Relaxed structures from a DFT study of a Ga vacancy near the interface of pseudomorphic Al0.5Ga0.5N on GaN(0001)

They can include metastable forms and reference structures, such as a clean host or a free molecule. Learned potentials proposed many of the starting structures, and made any amorphous part.

A periodic cell (Al40Ga119N160, charge -2, net moment 1 μB), relaxed in r2SCAN:
319
Lattice="12.7344 0 0 0 11.0283 0 0 0 25.6158" pbc="T T T"
N 0.002 1.843 0.733
N 3.182 1.824 0.664
N 6.36 1.837 0.717
N 9.543 1.842 0.687
N 1.581 4.601 0.664
N 4.766 4.599 0.714
N 7.954 4.601 0.671
N 11.14 4.597 0.731
N 3.176 7.351 0.71
N 6.374 7.353 0.665
N 9.552 7.357 0.731
N 12.728 7.353 0.683
N 1.591 10.109 0.73
N 4.771 10.1 0.684
N 7.957 10.115 0.731
N 11.139 10.114 0.686
Ga 4.759 0.913 1.349
Ga 6.342 3.694 1.34
Ga 1.592 6.424 1.35
Ga 7.943 6.434 1.348
Ga 1.606 0.926 1.374
Ga 7.951 0.93 1.365
Ga 11.136 0.924 1.352
Ga 0.017 3.688 1.373
Ga 3.176 3.672 1.393
Ga 9.533 3.682 1.353
Ga 4.779 6.431 1.409
Ga 11.147 6.438 1.363
Ga 3.187 9.177 1.374
Ga 6.356 9.175 1.361
Ga 9.552 9.198 1.361
Ga 12.73 9.187 1.351
N 3.05 3.581 3.243
N 6.557 3.569 3.233
N 1.569 0.888 3.317
N 4.762 0.903 3.302
N 7.96 0.927 3.315
N 11.132 0.924 3.307
N 9.545 3.688 3.308
N 12.709 3.688 3.317
N 1.585 6.431 3.299
N 7.966 6.448 3.302
N 11.14 6.441 3.313
N 4.795 6.575 3.257
N 3.163 9.196 3.317
N 6.386 9.216 3.309
N 9.555 9.2 3.312
N 12.719 9.18 3.305
Ga 0.007 1.849 3.93
Ga 3.178 1.868 3.932
Ga 9.543 1.852 3.942
Ga 1.647 4.582 3.931
Ga 11.14 4.601 3.943
Ga 0.012 7.342 3.941
Ga 3.223 7.306 3.927
Ga 6.336 7.338 3.935
Ga 9.548 7.359 3.941
Ga 1.584 10.099 3.942
Ga 4.767 10.093 3.934
Ga 7.958 10.117 3.943
Ga 11.145 10.115 3.942
Ga 6.329 1.822 3.959
Ga 7.952 4.633 3.965
N 3.177 1.825 5.902
N 6.367 1.828 5.907
N 9.55 1.841 5.904
N 12.731 1.839 5.898
N 1.588 4.594 5.9
N 7.967 4.6 5.911
N 11.141 4.597 5.905
N 0 7.349 5.904
N 3.181 7.353 5.899
N 6.376 7.362 5.904
N 9.552 7.354 5.903
N 1.585 10.104 5.907
N 4.774 10.107 5.902
N 7.964 10.113 5.905
N 11.143 10.111 5.903
N 4.789 4.586 6.081
Ga 1.595 0.92 6.521
Ga 4.766 0.922 6.524
Ga 7.955 0.922 6.529
Ga 11.144 0.923 6.524
Ga 0.011 3.681 6.519
Ga 3.221 3.69 6.482
Ga 6.34 3.689 6.513
Ga 9.549 3.681 6.53
Ga 1.606 6.424 6.518
Ga 4.779 6.392 6.482
Ga 7.948 6.437 6.529
Ga 11.144 6.433 6.527
Ga 0.002 9.185 6.527
Ga 3.184 9.178 6.518
Ga 6.364 9.186 6.522
Ga 9.55 9.191 6.528
N 1.585 0.913 8.493
N 4.775 0.917 8.494
N 7.963 0.915 8.496
N 11.141 0.918 8.49
N 3.161 3.66 8.503
N 6.396 3.658 8.519
N 9.556 3.676 8.494
N 12.729 3.675 8.491
N 1.591 6.432 8.491
N 7.961 6.434 8.497
N 11.142 6.433 8.495
N 4.776 6.459 8.506
N 3.179 9.193 8.492
N 6.37 9.196 8.492
N 9.552 9.188 8.495
N 12.731 9.187 8.492
Ga 4.774 4.594 9.043
Ga 0 1.839 9.112
Ga 3.18 1.841 9.11
Ga 6.367 1.836 9.12
Ga 9.551 1.839 9.113
Ga 1.597 4.59 9.108
Ga 7.96 4.592 9.119
Ga 11.144 4.593 9.115
Ga 0.005 7.348 9.111
Ga 9.548 7.349 9.117
Ga 3.188 7.351 9.111
Ga 6.362 7.354 9.111
Ga 1.59 10.107 9.112
Ga 4.774 10.109 9.109
Ga 7.957 10.108 9.116
Ga 11.144 10.109 9.113
N 3.184 1.832 11.081
N 6.364 1.829 11.091
N 9.553 1.839 11.079
N 12.73 1.836 11.082
N 1.589 4.597 11.08
N 4.773 4.592 11.059
N 7.966 4.598 11.086
N 11.14 4.593 11.084
N 0 7.353 11.078
N 3.176 7.352 11.086
N 6.373 7.355 11.082
N 9.55 7.351 11.085
N 1.587 10.106 11.083
N 4.776 10.107 11.077
N 7.958 10.107 11.085
N 11.144 10.111 11.078
Ga 1.592 0.919 11.699
Ga 4.771 0.915 11.71
Ga 7.959 0.919 11.702
Ga 11.14 0.918 11.711
Ga 0.002 3.677 11.7
Ga 3.187 3.677 11.693
Ga 6.361 3.679 11.684
Ga 9.549 3.675 11.713
Ga 1.589 6.431 11.709
Ga 4.776 6.426 11.682
Ga 7.957 6.433 11.712
Ga 11.144 6.433 11.7
Ga 3.184 9.189 11.698
Ga 6.364 9.188 11.71
Ga 9.552 9.19 11.701
Ga 12.732 9.188 11.71
N 1.621 0.936 13.66
N 4.743 0.899 13.686
N 7.991 0.936 13.662
N 11.11 0.9 13.684
N 0.029 3.693 13.661
N 3.151 3.658 13.677
N 6.398 3.694 13.653
N 9.52 3.656 13.687
N 1.558 6.415 13.685
N 7.928 6.415 13.687
N 4.806 6.45 13.652
N 11.173 6.451 13.661
N 3.214 9.209 13.66
N 6.335 9.173 13.685
N 9.582 9.208 13.661
N 12.701 9.171 13.684
Ga 0 1.838 14.27
Al 3.183 1.839 14.254
Ga 6.367 1.84 14.266
Al 9.55 1.837 14.26
Al 1.593 4.594 14.254
Ga 4.775 4.595 14.262
Al 7.957 4.594 14.255
Ga 11.143 4.595 14.271
Al 0 7.352 14.259
Ga 3.185 7.351 14.265
Al 6.365 7.351 14.255
Ga 9.551 7.352 14.271
Ga 1.592 10.109 14.27
Al 4.774 10.109 14.259
Ga 7.959 10.109 14.271
Al 11.142 10.109 14.26
N 3.148 1.819 16.154
N 9.517 1.818 16.158
N 0.028 1.855 16.232
N 6.396 1.855 16.23
N 1.557 4.575 16.154
N 4.804 4.612 16.228
N 7.925 4.575 16.154
N 11.171 4.612 16.233
N 6.332 7.332 16.154
N 12.699 7.333 16.157
N 3.212 7.369 16.229
N 9.579 7.37 16.233
N 1.619 10.126 16.232
N 4.741 10.089 16.156
N 7.988 10.126 16.233
N 11.108 10.09 16.157
Al 1.595 0.921 16.794
Ga 4.766 0.915 16.797
Al 7.961 0.922 16.795
Ga 11.133 0.914 16.802
Al 0.003 3.678 16.794
Ga 3.175 3.671 16.796
Al 6.369 3.678 16.792
Ga 9.541 3.672 16.8
Ga 1.583 6.428 16.797
Al 4.778 6.435 16.792
Ga 7.949 6.428 16.798
Al 11.145 6.436 16.796
Al 3.186 9.192 16.793
Ga 6.358 9.185 16.798
Al 9.554 9.193 16.797
Ga 12.725 9.186 16.801
N 1.624 0.939 18.686
N 7.993 0.939 18.688
N 0.033 3.696 18.687
N 6.401 3.696 18.685
N 4.809 6.454 18.684
N 11.176 6.454 18.688
N 3.216 9.211 18.685
N 9.585 9.211 18.689
N 4.741 0.9 18.755
N 11.108 0.9 18.759
N 3.149 3.657 18.755
N 9.517 3.657 18.758
N 1.557 6.415 18.756
N 7.925 6.414 18.757
N 6.334 9.172 18.756
N 12.7 9.172 18.759
Ga 0.006 1.842 19.333
Al 3.177 1.835 19.329
Ga 6.373 1.843 19.332
Al 9.544 1.835 19.332
Al 1.585 4.592 19.329
Ga 4.781 4.599 19.33
Al 7.952 4.592 19.33
Ga 11.148 4.6 19.333
Al 6.361 7.35 19.329
Al 12.728 7.35 19.331
Ga 3.189 7.357 19.33
Ga 9.557 7.357 19.334
Ga 1.598 10.114 19.333
Al 4.769 10.106 19.328
Ga 7.965 10.114 19.334
Al 11.136 10.107 19.334
N 3.145 1.816 21.215
N 9.513 1.818 21.22
N 1.552 4.574 21.215
N 7.921 4.574 21.217
N 6.33 7.332 21.215
N 12.695 7.333 21.218
N 4.737 10.088 21.214
N 11.105 10.09 21.222
N 0.028 1.856 21.289
N 6.397 1.856 21.287
N 4.804 4.613 21.283
N 11.171 4.614 21.289
N 3.212 7.371 21.284
N 9.581 7.372 21.289
N 1.62 10.127 21.288
N 7.989 10.128 21.289
Al 1.594 0.922 21.869
Ga 4.763 0.912 21.866
Al 7.962 0.922 21.87
Ga 11.131 0.915 21.873
Al 0.002 3.679 21.869
Ga 3.172 3.67 21.866
Al 6.368 3.679 21.866
Ga 9.539 3.671 21.87
Ga 1.58 6.428 21.866
Al 4.777 6.436 21.865
Ga 7.947 6.429 21.866
Al 11.145 6.437 21.87
Al 3.186 9.193 21.868
Ga 6.354 9.185 21.868
Al 9.553 9.194 21.872
Ga 12.723 9.185 21.872
N 4.809 6.456 23.746
N 1.623 0.939 23.754
N 4.739 0.895 23.812
N 7.994 0.941 23.757
N 11.105 0.901 23.825
N 0.031 3.696 23.754
N 3.144 3.655 23.809
N 6.4 3.698 23.751
N 9.514 3.656 23.819
N 1.552 6.414 23.809
N 7.924 6.415 23.812
N 11.176 6.455 23.758
N 3.217 9.213 23.752
N 6.33 9.172 23.816
N 9.585 9.213 23.76
N 12.697 9.171 23.822
Ga 0.007 1.844 24.408
Al 3.178 1.836 24.406
Ga 6.366 1.841 24.397
Al 9.543 1.838 24.411
Al 1.587 4.594 24.405
Ga 4.772 4.602 24.403
Al 7.951 4.596 24.402
Ga 11.147 4.598 24.406
Al 6.36 7.35 24.406
Al 12.731 7.349 24.409
Ga 3.187 7.354 24.401
Ga 9.553 7.355 24.404
Ga 1.598 10.113 24.407
Al 4.768 10.105 24.412
Ga 7.959 10.113 24.405
Al 11.138 10.109 24.411

A periodic cell (Al40Ga119N160, charge -1), relaxed in r2SCAN:
319
Lattice="12.7344 0 0 0 11.0283 0 0 0 25.6158" pbc="T T T"
N 1.589 4.641 0.583
N 0.013 1.811 0.697
N 3.166 1.813 0.654
N 6.363 1.824 0.709
N 9.546 1.834 0.685
N 7.964 4.596 0.671
N 3.185 7.348 0.704
N 6.369 7.338 0.672
N 9.561 7.343 0.733
N 12.728 7.348 0.676
N 1.594 10.078 0.71
N 4.774 10.103 0.682
N 7.96 10.103 0.728
N 11.14 10.109 0.682
N 4.74 4.566 0.755
N 11.181 4.568 0.762
Ga 1.602 0.878 1.347
Ga 4.766 0.92 1.333
Ga 11.139 0.922 1.331
Ga 0.091 3.658 1.273
Ga 3.109 3.664 1.279
Ga 9.538 3.672 1.338
Ga 1.599 6.442 1.318
Ga 7.944 6.423 1.345
Ga 11.157 6.426 1.34
Ga 9.553 9.192 1.35
Ga 12.727 9.182 1.336
Ga 7.949 0.921 1.368
Ga 6.361 3.67 1.405
Ga 4.776 6.416 1.421
Ga 3.199 9.173 1.359
Ga 6.357 9.168 1.355
N 0.696 3.447 3.138
N 2.381 3.413 3.111
N 1.585 0.765 3.295
N 7.979 0.902 3.315
N 4.74 0.961 3.293
N 11.165 0.952 3.296
N 6.495 3.594 3.252
N 9.6 3.673 3.297
N 7.969 6.444 3.302
N 11.159 6.447 3.307
N 1.596 6.524 3.288
N 4.771 6.541 3.274
N 3.19 9.212 3.306
N 6.379 9.216 3.307
N 9.566 9.203 3.306
N 12.707 9.178 3.296
Ga 0.081 1.756 3.928
Ga 3.104 1.773 3.939
Ga 9.546 1.838 3.94
Ga 6.357 1.883 3.932
Ga 7.862 4.603 3.939
Ga 6.319 7.323 3.929
Ga 3.264 7.374 3.935
Ga 9.52 7.385 3.941
Ga 4.779 10.128 3.927
Ga 7.957 10.114 3.939
Ga 11.146 10.128 3.937
Ga 10.927 4.737 4.039
Ga 0.001 7.381 3.96
Ga 1.592 10.029 3.953
Ga 1.702 4.845 4.108
N 0.006 1.849 5.882
N 3.164 1.844 5.886
N 6.37 1.835 5.898
N 9.553 1.845 5.899
N 7.969 4.604 5.898
N 11.149 4.606 5.913
N 0.001 7.363 5.915
N 3.18 7.373 5.907
N 6.37 7.363 5.9
N 9.558 7.357 5.9
N 1.586 10.104 5.913
N 4.775 10.124 5.894
N 7.965 10.112 5.902
N 11.145 10.122 5.897
N 1.595 4.643 5.976
N 4.758 4.593 6.05
Ga 1.596 0.916 6.538
Ga 4.776 0.937 6.516
Ga 7.947 0.924 6.524
Ga 11.143 0.932 6.526
Ga 0.016 3.676 6.534
Ga 3.228 3.69 6.54
Ga 6.323 3.699 6.486
Ga 9.522 3.67 6.544
Ga 4.775 6.395 6.49
Ga 7.944 6.438 6.525
Ga 3.195 9.197 6.536
Ga 6.363 9.19 6.519
Ga 9.548 9.201 6.532
Ga 12.731 9.205 6.545
Ga 1.611 6.488 6.589
Ga 11.147 6.464 6.56
N 1.584 0.92 8.495
N 4.77 0.928 8.484
N 7.963 0.922 8.49
N 11.144 0.927 8.485
N 3.156 3.665 8.523
N 6.387 3.671 8.501
N 9.555 3.683 8.493
N 12.728 3.682 8.488
N 7.961 6.44 8.49
N 11.143 6.439 8.505
N 1.59 6.451 8.528
N 4.773 6.462 8.507
N 3.182 9.203 8.5
N 6.368 9.202 8.486
N 9.553 9.195 8.493
N 12.729 9.196 8.5
Ga 3.182 1.841 9.128
Ga 6.366 1.848 9.113
Ga 9.548 1.842 9.117
Ga 12.733 1.843 9.124
Ga 1.593 4.6 9.13
Ga 4.777 4.602 9.065
Ga 7.952 4.599 9.117
Ga 11.14 4.597 9.128
Ga 3.198 7.364 9.136
Ga 6.361 7.361 9.113
Ga 9.541 7.357 9.126
Ga 12.733 7.364 9.141
Ga 1.591 10.113 9.126
Ga 4.779 10.121 9.114
Ga 7.955 10.115 9.116
Ga 11.14 10.119 9.122
N 3.183 1.836 11.087
N 6.364 1.836 11.083
N 9.552 1.843 11.076
N 12.73 1.842 11.084
N 1.586 4.602 11.088
N 4.771 4.597 11.065
N 7.964 4.602 11.081
N 11.139 4.597 11.086
N 3.178 7.359 11.098
N 6.373 7.36 11.079
N 9.549 7.356 11.086
N 12.731 7.36 11.092
N 1.586 10.112 11.088
N 4.777 10.114 11.077
N 7.957 10.111 11.081
N 11.143 10.117 11.08
Ga 1.591 0.923 11.71
Ga 4.774 0.92 11.717
Ga 7.957 0.923 11.703
Ga 11.138 0.924 11.718
Ga 0 3.681 11.712
Ga 3.187 3.681 11.704
Ga 6.362 3.682 11.69
Ga 9.545 3.679 11.717
Ga 1.589 6.437 11.722
Ga 4.779 6.431 11.694
Ga 7.954 6.436 11.716
Ga 11.139 6.437 11.712
Ga 3.186 9.197 11.709
Ga 6.364 9.192 11.714
Ga 9.549 9.196 11.706
Ga 12.729 9.196 11.723
N 1.62 0.939 13.665
N 4.744 0.902 13.687
N 7.991 0.939 13.66
N 11.11 0.903 13.686
N 0.029 3.695 13.665
N 3.151 3.66 13.681
N 6.398 3.696 13.654
N 9.519 3.659 13.686
N 1.558 6.417 13.69
N 7.928 6.417 13.686
N 4.807 6.452 13.657
N 11.172 6.452 13.665
N 3.214 9.213 13.665
N 6.335 9.175 13.685
N 9.581 9.21 13.662
N 12.701 9.175 13.689
Ga -0.001 1.84 14.277
Al 3.183 1.841 14.26
Ga 6.368 1.842 14.27
Al 9.549 1.839 14.263
Al 1.593 4.596 14.262
Ga 4.776 4.597 14.268
Al 7.956 4.596 14.259
Ga 11.141 4.596 14.277
Ga 3.186 7.354 14.271
Al 6.366 7.353 14.259
Ga 9.549 7.354 14.276
Al 12.733 7.353 14.265
Ga 1.592 10.112 14.276
Al 4.776 10.112 14.263
Ga 7.958 10.112 14.274
Al 11.14 10.111 14.265
N 3.149 1.818 16.156
N 9.516 1.818 16.159
N 0.027 1.854 16.236
N 6.397 1.855 16.231
N 1.557 4.575 16.158
N 4.805 4.611 16.23
N 7.925 4.575 16.156
N 11.17 4.611 16.235
N 6.334 7.332 16.156
N 12.699 7.332 16.16
N 3.213 7.368 16.232
N 9.579 7.369 16.235
N 1.62 10.125 16.234
N 4.742 10.089 16.158
N 7.988 10.126 16.233
N 11.107 10.09 16.16
Al 1.595 0.92 16.796
Ga 4.768 0.914 16.799
Al 7.961 0.921 16.797
Ga 11.132 0.914 16.803
Al 0.003 3.678 16.797
Ga 3.176 3.671 16.799
Al 6.371 3.678 16.795
Ga 9.54 3.671 16.802
Ga 1.583 6.428 16.8
Al 4.78 6.434 16.793
Ga 7.949 6.427 16.802
Al 11.144 6.435 16.797
Al 3.188 9.191 16.794
Ga 6.359 9.184 16.801
Al 9.553 9.192 16.799
Ga 12.724 9.185 16.802
N 1.625 0.935 18.687
N 7.993 0.936 18.69
N 0.033 3.693 18.69
N 6.403 3.693 18.687
N 4.811 6.45 18.685
N 11.174 6.45 18.689
N 3.219 9.208 18.686
N 9.584 9.207 18.691
N 4.744 0.898 18.756
N 11.107 0.897 18.76
N 3.151 3.655 18.756
N 9.516 3.654 18.76
N 1.558 6.412 18.758
N 7.926 6.411 18.761
N 6.335 9.168 18.758
N 12.699 9.169 18.758
Ga 0.006 1.838 19.328
Al 3.179 1.831 19.325
Ga 6.374 1.841 19.332
Al 9.543 1.833 19.332
Al 1.587 4.589 19.327
Ga 4.784 4.597 19.328
Al 7.953 4.589 19.333
Ga 11.147 4.597 19.331
Al 6.362 7.346 19.331
Al 12.726 7.347 19.327
Ga 3.194 7.354 19.326
Ga 9.557 7.353 19.334
Ga 1.599 10.108 19.327
Al 4.771 10.103 19.327
Ga 7.965 10.11 19.334
Al 11.135 10.103 19.331
N 3.148 1.809 21.212
N 9.512 1.815 21.221
N 1.555 4.569 21.216
N 7.923 4.568 21.223
N 6.33 7.326 21.219
N 12.691 7.328 21.214
N 4.741 10.083 21.213
N 11.103 10.083 21.22
N 0.029 1.848 21.285
N 6.398 1.853 21.29
N 4.808 4.608 21.283
N 11.171 4.609 21.288
N 3.22 7.366 21.281
N 9.582 7.365 21.293
N 1.622 10.117 21.284
N 7.989 10.122 21.291
Ga 1.583 6.432 21.844
Al 1.597 0.912 21.852
Ga 4.767 0.906 21.86
Al 7.962 0.916 21.867
Ga 11.128 0.908 21.861
Al 0.001 3.671 21.853
Ga 3.18 3.663 21.852
Al 6.369 3.675 21.87
Ga 9.54 3.667 21.87
Al 4.78 6.427 21.866
Ga 7.948 6.423 21.866
Al 11.145 6.428 21.868
Al 3.191 9.187 21.859
Ga 6.356 9.178 21.867
Al 9.552 9.187 21.869
Ga 12.722 9.18 21.86
N 1.627 0.922 23.739
N 0.032 3.684 23.742
N 3.225 9.204 23.746
N 4.74 0.888 23.808
N 7.995 0.933 23.755
N 11.102 0.891 23.815
N 3.15 3.644 23.8
N 6.399 3.694 23.76
N 9.52 3.651 23.827
N 1.555 6.425 23.787
N 4.811 6.439 23.755
N 7.925 6.408 23.816
N 11.178 6.44 23.764
N 6.331 9.162 23.818
N 9.585 9.203 23.761
N 12.694 9.164 23.814
Al 1.592 4.605 24.336
Ga 0.009 1.82 24.369
Al 3.178 1.821 24.381
Ga 6.369 1.835 24.396
Al 9.542 1.829 24.405
Ga 4.773 4.587 24.418
Al 7.952 4.59 24.406
Ga 11.156 4.583 24.401
Ga 3.194 7.349 24.389
Al 6.36 7.34 24.407
Ga 9.551 7.346 24.398
Al 12.732 7.346 24.393
Ga 1.601 10.095 24.384
Al 4.773 10.1 24.404
Ga 7.958 10.106 24.4
Al 11.136 10.101 24.4

A periodic cell (Al40Ga119N160, charge -1), relaxed in r2SCAN:
319
Lattice="12.7344 0 0 0 11.0283 0 0 0 25.6158" pbc="T T T"
N 3.142 1.832 0.737
N 6.328 1.814 0.727
N 9.496 1.817 0.692
N 12.68 1.808 0.716
N 1.565 4.557 0.735
N 7.902 4.574 0.687
N 11.081 4.575 0.723
N 3.146 7.324 0.722
N 6.326 7.316 0.686
N 9.501 7.328 0.738
N 12.677 7.327 0.676
N 1.552 10.071 0.718
N 4.735 10.064 0.687
N 7.914 10.084 0.739
N 11.091 10.084 0.683
N 4.725 4.566 0.766
Ga 1.54 0.885 1.326
Ga 4.748 0.875 1.332
Ga 11.078 0.893 1.342
Ga 12.673 3.65 1.327
Ga 1.547 6.423 1.325
Ga 12.68 9.162 1.334
Ga 7.907 0.899 1.377
Ga 6.313 3.659 1.448
Ga 9.471 3.657 1.365
Ga 4.74 6.395 1.444
Ga 7.896 6.395 1.369
Ga 11.095 6.411 1.356
Ga 6.321 9.135 1.368
Ga 3.15 9.151 1.367
Ga 9.506 9.165 1.363
Ga 3.179 3.672 1.512
N 1.471 0.826 3.264
N 4.751 0.838 3.28
N 7.915 0.862 3.328
N 11.069 0.888 3.298
N 6.368 3.587 3.315
N 12.585 3.635 3.266
N 9.471 3.657 3.322
N 1.515 6.446 3.274
N 7.9 6.393 3.33
N 11.08 6.408 3.311
N 4.714 6.487 3.31
N 6.344 9.139 3.325
N 3.115 9.169 3.318
N 9.507 9.151 3.317
N 12.656 9.156 3.291
N 2.967 3.55 3.489
Ga 3.107 1.652 3.816
Ga 1.395 4.615 3.816
Ga 6.31 1.847 3.926
Ga 9.478 1.821 3.931
Ga 12.665 1.808 3.901
Ga 11.036 4.571 3.93
Ga 3.172 7.288 3.923
Ga 9.477 7.313 3.939
Ga 12.664 7.335 3.927
Ga 1.521 10.046 3.923
Ga 4.744 10.038 3.924
Ga 7.911 10.068 3.939
Ga 11.082 10.086 3.932
Ga 7.814 4.542 3.956
Ga 6.265 7.26 3.955
Ga 3.127 3.642 5.541
N 3.147 1.724 5.79
N 1.47 4.615 5.789
N 6.323 1.821 5.915
N 9.506 1.819 5.902
N 12.695 1.819 5.865
N 11.068 4.577 5.897
N 3.151 7.311 5.91
N 9.492 7.323 5.91
N 12.682 7.344 5.89
N 1.551 10.077 5.89
N 4.751 10.062 5.894
N 7.915 10.068 5.911
N 11.103 10.094 5.897
N 7.826 4.556 5.954
N 6.273 7.252 5.953
Ga 1.56 0.905 6.475
Ga 4.745 0.884 6.479
Ga 7.92 0.89 6.522
Ga 11.108 0.909 6.51
Ga 9.478 3.659 6.527
Ga 12.692 3.66 6.476
Ga 1.55 6.416 6.478
Ga 11.1 6.417 6.517
Ga 6.327 9.132 6.528
Ga 3.152 9.164 6.508
Ga 9.517 9.167 6.527
Ga 12.698 9.178 6.52
Ga 7.903 6.397 6.552
Ga 6.275 3.598 6.67
Ga 4.668 6.387 6.667
N 4.323 4.331 6.826
N 3.509 3.863 8.24
N 1.644 0.975 8.442
N 0.08 3.697 8.442
N 1.621 6.481 8.448
N 4.831 0.925 8.452
N 7.993 0.924 8.493
N 11.175 0.934 8.475
N 9.609 3.684 8.491
N 7.984 6.443 8.52
N 11.167 6.445 8.483
N 0.022 9.216 8.482
N 3.197 9.217 8.48
N 6.392 9.215 8.494
N 9.572 9.197 8.493
N 6.471 3.676 8.605
N 4.823 6.517 8.603
Ga 3.278 1.908 8.961
Ga 1.703 4.643 8.96
Ga 6.413 1.829 9.148
Ga 9.585 1.848 9.113
Ga 0.039 1.862 9.082
Ga 11.205 4.606 9.097
Ga 0.023 7.373 9.099
Ga 3.197 7.397 9.142
Ga 9.578 7.362 9.123
Ga 4.795 10.126 9.105
Ga 7.984 10.122 9.118
Ga 11.163 10.126 9.108
Ga 1.618 10.151 9.092
Ga 8.048 4.612 9.157
Ga 4.943 4.689 9.223
Ga 6.423 7.406 9.158
N 0.031 1.857 11.046
N 3.23 1.9 10.966
N 1.672 4.606 10.964
N 6.401 1.845 11.102
N 9.587 1.854 11.075
N 4.834 4.627 11.142
N 8.018 4.617 11.112
N 11.192 4.609 11.062
N 0.037 7.369 11.06
N 3.206 7.38 11.096
N 6.413 7.384 11.113
N 9.584 7.366 11.086
N 1.618 10.141 11.057
N 4.8 10.134 11.068
N 7.987 10.124 11.084
N 11.173 10.127 11.069
Ga 4.79 0.947 11.689
Ga 7.999 0.93 11.714
Ga 11.179 0.935 11.704
Ga 1.64 0.961 11.651
Ga 0.066 3.699 11.652
Ga 3.226 3.699 11.698
Ga 6.429 3.685 11.729
Ga 9.605 3.687 11.722
Ga 1.622 6.435 11.685
Ga 11.18 6.448 11.695
Ga 4.81 6.478 11.728
Ga 7.997 6.454 11.739
Ga 0.031 9.21 11.7
Ga 3.205 9.222 11.702
Ga 6.392 9.222 11.728
Ga 9.583 9.206 11.705
N 1.655 0.958 13.619
N 0.069 3.711 13.62
N 4.756 0.919 13.664
N 8.017 0.949 13.666
N 11.14 0.914 13.674
N 3.176 3.671 13.665
N 6.429 3.704 13.676
N 9.554 3.668 13.688
N 1.582 6.418 13.66
N 7.952 6.429 13.702
N 4.828 6.471 13.675
N 11.199 6.462 13.651
N 3.233 9.225 13.655
N 6.354 9.193 13.693
N 9.605 9.221 13.661
N 12.728 9.185 13.671
Ga 6.387 1.845 14.275
Al 9.579 1.848 14.266
Ga 0.032 1.856 14.252
Al 3.203 1.853 14.256
Al 1.616 4.605 14.255
Ga 4.8 4.609 14.273
Al 7.99 4.606 14.273
Ga 11.18 4.606 14.265
Al 0.024 7.362 14.252
Ga 3.198 7.367 14.271
Al 6.389 7.37 14.274
Ga 9.579 7.365 14.28
Ga 1.612 10.132 14.261
Al 4.79 10.127 14.262
Ga 7.983 10.121 14.282
Al 11.167 10.121 14.258
N 1.57 4.581 16.15
N 12.714 7.338 16.149
N 3.159 1.826 16.15
N 9.53 1.823 16.16
N 0.044 1.863 16.216
N 6.404 1.857 16.233
N 4.814 4.617 16.231
N 7.94 4.58 16.165
N 11.19 4.616 16.225
N 6.344 7.34 16.166
N 3.218 7.376 16.229
N 9.595 7.374 16.236
N 1.63 10.138 16.222
N 4.749 10.099 16.156
N 7.999 10.131 16.238
N 11.121 10.096 16.154
Al 1.604 0.929 16.798
Ga 4.773 0.92 16.808
Al 7.972 0.926 16.802
Ga 11.149 0.92 16.802
Al 0.016 3.682 16.798
Ga 3.184 3.676 16.806
Al 6.38 3.682 16.8
Ga 9.557 3.676 16.806
Ga 1.592 6.432 16.805
Al 4.785 6.441 16.799
Ga 7.961 6.434 16.809
Al 11.16 6.439 16.798
Ga 0.002 9.19 16.801
Al 3.193 9.2 16.798
Ga 6.365 9.193 16.809
Al 9.566 9.197 16.802
N 1.622 0.938 18.69
N 7.989 0.938 18.693
N 0.033 3.692 18.69
N 6.397 3.693 18.691
N 11.176 6.449 18.691
N 4.804 6.45 18.691
N 3.213 9.208 18.691
N 9.582 9.208 18.692
N 4.737 0.899 18.763
N 11.11 0.899 18.76
N 3.147 3.654 18.761
N 9.517 3.655 18.762
N 1.555 6.41 18.761
N 7.923 6.412 18.764
N 6.329 9.17 18.764
N 12.7 9.168 18.759
Ga 0.004 1.84 19.344
Al 3.173 1.833 19.342
Ga 6.368 1.84 19.344
Al 9.541 1.832 19.336
Al 1.583 4.587 19.341
Ga 4.777 4.596 19.341
Al 7.948 4.588 19.337
Ga 11.148 4.595 19.341
Al 6.355 7.345 19.338
Al 12.726 7.344 19.338
Ga 3.185 7.352 19.341
Ga 9.554 7.353 19.338
Ga 1.594 10.112 19.34
Al 4.764 10.104 19.34
Ga 7.961 10.111 19.34
Al 11.133 10.103 19.336
N 3.13 1.809 21.229
N 9.495 1.806 21.223
N 1.54 4.562 21.228
N 7.902 4.562 21.224
N 6.311 7.319 21.224
N 12.683 7.319 21.226
N 4.722 10.08 21.227
N 11.088 10.078 21.223
N 0.015 1.847 21.303
N 6.378 1.845 21.3
N 4.786 4.601 21.294
N 11.157 4.601 21.298
N 3.197 7.357 21.296
N 9.564 7.36 21.293
N 1.606 10.12 21.297
N 7.972 10.116 21.295
Al 1.582 0.913 21.883
Ga 4.744 0.903 21.887
Al 7.942 0.909 21.876
Ga 11.111 0.903 21.872
Ga 3.157 3.66 21.888
Al 6.348 3.669 21.881
Ga 9.518 3.659 21.874
Al 12.723 3.671 21.883
Ga 1.565 6.412 21.883
Al 4.761 6.419 21.88
Ga 7.928 6.415 21.875
Al 11.126 6.425 21.872
Al 3.171 9.179 21.873
Ga 6.338 9.171 21.877
Al 9.534 9.181 21.874
Ga 12.706 9.174 21.87
N 1.604 0.925 23.776
N 4.704 0.882 23.84
N 7.962 0.92 23.763
N 11.071 0.881 23.823
N 3.119 3.638 23.837
N 9.478 3.637 23.823
N 0.009 3.685 23.776
N 6.364 3.682 23.767
N 1.526 6.387 23.835
N 4.782 6.426 23.766
N 7.892 6.394 23.822
N 11.141 6.438 23.759
N 6.302 9.148 23.825
N 3.192 9.189 23.757
N 9.552 9.192 23.763
N 12.667 9.152 23.82
Al 3.152 1.831 24.446
Ga 6.341 1.829 24.413
Al 9.507 1.819 24.414
Ga 12.702 1.82 24.393
Al 1.569 4.567 24.445
Ga 4.744 4.576 24.447
Al 7.913 4.574 24.421
Ga 11.104 4.582 24.398
Ga 3.166 7.332 24.409
Al 6.329 7.324 24.421
Ga 9.515 7.335 24.408
Al 12.695 7.329 24.403
Ga 1.57 10.085 24.395
Al 4.741 10.082 24.414
Ga 7.927 10.093 24.411
Al 11.102 10.087 24.406
